Calculated properties

TASK on r²SCAN geometries predicts that crystalline germanium (Fd-3m) with 2.0×10²⁰ cm⁻³ of aluminum impurities occupying 0.463% of the lattice sites (periodic array of neutral dopants, at the undoped r2SCAN lattice, no spin-orbit coupling, conduction band edge taken at L) (remark: not checked against measurements) has a valence band maximum minus Fermi energy for the pristine crystal with an equal number of holes in the rigid-band picture of 0.170 eV and a density of states at EF with the host bands unperturbed and EF shifted to give the same hole concentration of 1.9e+21 per eV per cm³.

TASK on r²SCAN geometries predicts that GaAs (F-43m) with Be replacing 3.12% of the Ga atoms (6.9×10²⁰ cm⁻³) (periodic array of neutral dopants, at the undoped r2SCAN lattice, no spin-orbit coupling) (remark: not checked against measurements) has a Fermi level position below the valence band maximum of 0.232 eV and an energy difference between the conduction band edge and the Fermi level (Ec − EF) of 1.802 eV.

r²SCAN on r²SCAN+rVV10 geometries gives Mo-site-doped 2H-MoSe₂ (P63/mmc) with an atomic ratio V/(Mo + V) of 3.12% (5.0×10²⁰ cm⁻³) (bulk layered crystal, periodic array of neutral dopants, at the undoped r2SCAN+rVV10 lattice, no spin-orbit coupling) (remark: not checked against measurements; the sampled k-points may miss some valleys) an εv − εF for the undoped host with a jellium background at matched hole concentration of 0.239 eV.

LAK on r²SCAN+rVV10 geometries predicts that S-site-doped 2H-WS₂ (P63/mmc) with an atomic ratio P/(S + P) of 1% (3.7×10²⁰ cm⁻³) (bulk layered crystal, periodic array of neutral dopants, at the undoped r2SCAN+rVV10 lattice, no spin-orbit coupling) (remark: not checked against measurements) has a Fermi level position below the valence band maximum of 0.254 eV and an energy difference between the conduction band edge and the Fermi level (Ec − EF) of 1.407 eV.

r²SCAN gives InP (F-43m) with C replacing 3.12% of the P atoms (6.1×10²⁰ cm⁻³) (periodic array of neutral dopants, at the undoped r2SCAN+rVV10 lattice, no spin-orbit coupling) (remark: not checked against measurements) an εv − εF for the undoped host with a jellium background at matched hole concentration of 0.175 eV.

r²SCAN gives Cd-substituted InP (F-43m, In-site dopant fraction 6.25%, dopant concentration 1.2×10²¹ cm⁻³) (periodic array of neutral dopants, at the undoped r2SCAN+rVV10 lattice, no spin-orbit coupling) (remark: not checked against measurements) an εv − εF for the undoped host with a jellium background at matched hole concentration of 0.271 eV.

LAK on r²SCAN geometries predicts that GaAs (F-43m) with Si replacing 1.56% of the As atoms (3.4×10²⁰ cm⁻³) (periodic array of neutral dopants, at the undoped r2SCAN lattice, no spin-orbit coupling) (remark: not checked against measurements) has an εv − εF for the undoped host with a jellium background at matched hole concentration of 0.141 eV.

r²SCAN gives 4H-SiC (P63mc) with B on 2.08% of the C sites (1.0×10²¹ cm⁻³) (periodic array of neutral dopants, site beside 4 Si (quasi-cubic), at the undoped r2SCAN lattice, site symmetry 3m, no spin-orbit coupling) (remark: not checked against measurements; another form is close in energy, and other methods may prefer it) a valence band maximum minus Fermi energy for the pristine crystal with an equal number of holes in the rigid-band picture of 0.163 eV and a density of states at EF with the host bands unperturbed and EF shifted to give the same hole concentration of 9.3e+21 per eV per cm³.

LAK on r²SCAN geometries predicts that SiGe (F-43m) with Al on 3.7% of the Ge sites (8.7×10²⁰ cm⁻³) (ordered alloy, periodic array of neutral dopants, at the undoped r2SCAN lattice, no spin-orbit coupling) (remark: not checked against measurements) has an εv − εF for the undoped host with a jellium background at matched hole concentration of 0.320 eV.

r²SCAN gives crystalline germanium (Fd-3m) with 8.1×10²⁰ cm⁻³ of boron impurities occupying 1.85% of the lattice sites (periodic array of neutral dopants, at the undoped r2SCAN lattice, no spin-orbit coupling, conduction band edge taken at L) (remark: not checked against measurements) a Fermi level position below the valence band maximum of 0.357 eV and an energy difference between the conduction band edge and the Fermi level (Ec − EF) of 0.774 eV.

LAK on r²SCAN geometries predicts that Si3Ge (P-4m2) with B on 1.56% of the Ge sites (1.9×10²⁰ cm⁻³) (ordered alloy, periodic array of neutral dopants, at the undoped r2SCAN lattice, no spin-orbit coupling) (remark: not checked against measurements) has an εv − εF for the undoped host with a jellium background at matched hole concentration of 0.120 eV.

r²SCAN predicts that Si3Ge (P-4m2) with Al on 1.04% of the Si sites (3.8×10²⁰ cm⁻³) (ordered alloy, periodic array of neutral dopants, site beside 2 Si and 2 Ge, at the undoped r2SCAN lattice, site symmetry mm2, no spin-orbit coupling) (remark: not checked against measurements; another form is close in energy, and other methods may prefer it) has a Fermi level position below the valence band maximum of 0.179 eV and an energy difference between the conduction band edge and the Fermi level (Ec − EF) of 0.687 eV.

TASK on r²SCAN geometries predicts that Al-doped 4H-SiC (P6₃mc, 1.56% of Si sites substituted, 7.6×10²⁰ cm⁻³) (periodic array of neutral dopants, site beside 4 C (hexagonal), at the undoped r2SCAN lattice, site symmetry 3m, no spin-orbit coupling) (remark: not checked against measurements; another form is close in energy, and other methods may prefer it) has a valence band maximum minus Fermi energy for the pristine crystal with an equal number of holes in the rigid-band picture of 0.138 eV and a density of states at EF with the host bands unperturbed and EF shifted to give the same hole concentration of 8.1e+21 per eV per cm³.

HSE06 on r²SCAN+rVV10 geometries predicts that 2H-WS2 (P63/mmc) with P on 2.08% of the S sites (7.7×10²⁰ cm⁻³) (bulk layered crystal, periodic array of neutral dopants, at the undoped r2SCAN+rVV10 lattice, no spin-orbit coupling) (remark: not checked against measurements) has a Fermi level position below the valence band maximum of 0.442 eV and an energy difference between the conduction band edge and the Fermi level (Ec − EF) of 1.884 eV.

TASK on r²SCAN geometries gives Al-substituted SiGe (F-43m, Si-site dopant fraction 6.25%, dopant concentration 1.5×10²¹ cm⁻³) (ordered alloy, periodic array of neutral dopants, at the undoped r2SCAN lattice, no spin-orbit coupling) (remark: not checked against measurements) a valence band maximum minus Fermi energy for the pristine crystal with an equal number of holes in the rigid-band picture of 0.501 eV and a density of states at EF with the host bands unperturbed and EF shifted to give the same hole concentration of 5e+21 per eV per cm³.

r²SCAN predicts that SiGe (F-43m) with In replacing 0.926% of the Ge atoms (2.2×10²⁰ cm⁻³) (ordered alloy, periodic array of neutral dopants, at the undoped r2SCAN lattice, no spin-orbit coupling) (remark: not checked against measurements) has a valence band maximum minus Fermi energy for the pristine crystal with an equal number of holes in the rigid-band picture of 0.137 eV and a density of states at EF with the host bands unperturbed and EF shifted to give the same hole concentration of 2.5e+21 per eV per cm³.

TASK on r²SCAN+rVV10 geometries predicts that 2H-MoTe2 (P63/mmc) with Nb on 12.5% of the Mo sites (1.6×10²¹ cm⁻³) (bulk layered crystal, periodic array of neutral dopants, at the undoped r2SCAN+rVV10 lattice, no spin-orbit coupling) (remark: not checked against measurements) has a valence band maximum minus Fermi energy for the pristine crystal with an equal number of holes in the rigid-band picture of 0.224 eV and a density of states at EF with the host bands unperturbed and EF shifted to give the same hole concentration of 1.6e+22 per eV per cm³.

r²SCAN gives InP (F-43m) with Cd replacing 3.12% of the In atoms (6.1×10²⁰ cm⁻³) (periodic array of neutral dopants, at the undoped r2SCAN+rVV10 lattice, no spin-orbit coupling) (remark: not checked against measurements) a Fermi level position below the valence band maximum of 0.167 eV and an energy difference between the conduction band edge and the Fermi level (Ec − EF) of 1.225 eV.

r²SCAN predicts that InAs (F-43m) with Mg replacing 3.7% of the In atoms (6.6×10²⁰ cm⁻³) (periodic array of neutral dopants, at the undoped r2SCAN+rVV10 lattice, no spin-orbit coupling) (remark: not checked against measurements) has a Fermi level position below the valence band maximum of 0.193 eV and an energy difference between the conduction band edge and the Fermi level (Ec − EF) of 0.397 eV.

r²SCAN gives SiGe (F-43m) with Al replacing 3.12% of the Ge atoms (7.3×10²⁰ cm⁻³) (ordered alloy, periodic array of neutral dopants, at the undoped r2SCAN lattice, no spin-orbit coupling) (remark: not checked against measurements) an εv − εF for the undoped host with a jellium background at matched hole concentration of 0.295 eV.

LAK on r²SCAN geometries gives InP (F-43m) with Mg replacing 3.12% of the In atoms (6.1×10²⁰ cm⁻³) (periodic array of neutral dopants, at the undoped r2SCAN+rVV10 lattice, no spin-orbit coupling) (remark: not checked against measurements) a valence band maximum minus Fermi energy for the pristine crystal with an equal number of holes in the rigid-band picture of 0.166 eV and a density of states at EF with the host bands unperturbed and EF shifted to give the same hole concentration of 5.7e+21 per eV per cm³.

TASK on r²SCAN geometries gives B-substituted diamond (Fd-3m, B/(B+C) = 1.56%, B content 2.8×10²¹ cm⁻³) (periodic array of neutral dopants, at the undoped r2SCAN lattice, no spin-orbit coupling) (remark: not checked against measurements) a valence band maximum minus Fermi energy for the pristine crystal with an equal number of holes in the rigid-band picture of 0.597 eV and a density of states at EF with the host bands unperturbed and EF shifted to give the same hole concentration of 7.3e+21 per eV per cm³.

TASK on r²SCAN geometries predicts that InAs (F-43m) with Si replacing 3.7% of the As atoms (6.6×10²⁰ cm⁻³) (periodic array of neutral dopants, at the undoped r2SCAN+rVV10 lattice, no spin-orbit coupling) (remark: not checked against measurements) has a Fermi level position below the valence band maximum of 0.207 eV and an energy difference between the conduction band edge and the Fermi level (Ec − EF) of 0.847 eV.

LAK on r²SCAN geometries predicts that the Fd-3m germanium host with boron impurities at 3.12% occupancy of the Ge site (1.4×10²¹ cm⁻³) (periodic array of neutral dopants, at the undoped r2SCAN lattice, no spin-orbit coupling, conduction band edge taken at L) (remark: not checked against measurements) has a Fermi level position below the valence band maximum of 0.475 eV and an energy difference between the conduction band edge and the Fermi level (Ec − EF) of 1.162 eV.

TASK on r²SCAN geometries gives SiGe (F-43m) with In replacing 0.926% of the Si atoms (2.2×10²⁰ cm⁻³) (ordered alloy, periodic array of neutral dopants, at the undoped r2SCAN lattice, no spin-orbit coupling) (remark: not checked against measurements) a valence band maximum minus Fermi energy for the pristine crystal with an equal number of holes in the rigid-band picture of 0.153 eV and a density of states at EF with the host bands unperturbed and EF shifted to give the same hole concentration of 2.2e+21 per eV per cm³.

r²SCAN predicts that Al-doped 4H-SiC (P6₃mc, 0.781% of Si sites substituted, 3.8×10²⁰ cm⁻³) (periodic array of neutral dopants, site beside 4 C (hexagonal), at the undoped r2SCAN lattice, site symmetry 3m, no spin-orbit coupling) (remark: not checked against measurements; another form is close in energy, and other methods may prefer it) has an εv − εF for the undoped host with a jellium background at matched hole concentration of 0.085 eV.

r²SCAN gives InP (F-43m) with Cd on 1.56% of the In sites (3.1×10²⁰ cm⁻³) (periodic array of neutral dopants, at the undoped r2SCAN+rVV10 lattice, no spin-orbit coupling) (remark: not checked against measurements) an εv − εF for the undoped host with a jellium background at matched hole concentration of 0.112 eV.

LAK on r²SCAN geometries predicts that SiGe (F-43m) with B replacing 3.12% of the Si atoms (7.3×10²⁰ cm⁻³) (ordered alloy, periodic array of neutral dopants, at the undoped r2SCAN lattice, no spin-orbit coupling) (remark: not checked against measurements) has a Fermi level position below the valence band maximum of 0.288 eV and an energy difference between the conduction band edge and the Fermi level (Ec − EF) of 1.385 eV.

LAK on r²SCAN geometries predicts that InP (F-43m) with Be on 3.7% of the In sites (7.3×10²⁰ cm⁻³) (periodic array of neutral dopants, at the undoped r2SCAN+rVV10 lattice, no spin-orbit coupling) (remark: not checked against measurements) has a valence band maximum minus Fermi energy for the pristine crystal with an equal number of holes in the rigid-band picture of 0.185 eV and a density of states at EF with the host bands unperturbed and EF shifted to give the same hole concentration of 6e+21 per eV per cm³.

r²SCAN predicts that 4H-SiC (P63mc) with B on 0.781% of the Si sites (3.8×10²⁰ cm⁻³) (periodic array of neutral dopants, site beside 4 C (hexagonal), at the undoped r2SCAN lattice, site symmetry 3m, no spin-orbit coupling) (remark: not checked against measurements; another form is close in energy, and other methods may prefer it) has a Fermi level position below the valence band maximum of 0.077 eV and an energy difference between the conduction band edge and the Fermi level (Ec − EF) of 2.628 eV.

TASK on r²SCAN+rVV10 geometries predicts that Se-site-doped 2H-MoSe₂ (P63/mmc) with an atomic ratio P/(Se + P) of 1.56% (5.0×10²⁰ cm⁻³) (bulk layered crystal, periodic array of neutral dopants, at the undoped r2SCAN+rVV10 lattice, no spin-orbit coupling) (remark: not checked against measurements; the sampled k-points may miss some valleys) has a Fermi level position below the valence band maximum of 0.186 eV and an energy difference between the conduction band edge and the Fermi level (Ec − EF) of 1.338 eV.

LAK on r²SCAN geometries predicts that GaAs (F-43m) with Zn replacing 3.7% of the Ga atoms (8.1×10²⁰ cm⁻³) (periodic array of neutral dopants, at the undoped r2SCAN lattice, no spin-orbit coupling) (remark: not checked against measurements) has an εv − εF for the undoped host with a jellium background at matched hole concentration of 0.246 eV.